Compound	Case	Theory	Remark	Share of the named motion in the band [%]
α-cristobalite SiO2(101) slab bearing 4.9 single silanols (≡Si-OH) per square nanometer of surface	band of the rock of CH2 bonded to C and Si (mixed with the rock of CH3 bonded to C; rock of CH2 bonded to two C; one mode per cell) at the reacting site after the step O-H* + Si(nPr)Cl3 → O-Si(nPr)Cl2* + HCl, 1.6 nm² supercell	r²SCAN+rVV10	the product may have lower forms	28
Si(100)-(2×1), with one H on each dimer atom	band of the twist of CH2 bonded to C and N (one mode per cell) at the reacting site after the step Si-H* + Hf(NEtMe)4 → Si-NEtMe* + HfH(NEtMe)3, 1.2 nm² cell	r²SCAN+rVV10	the product may have lower forms	61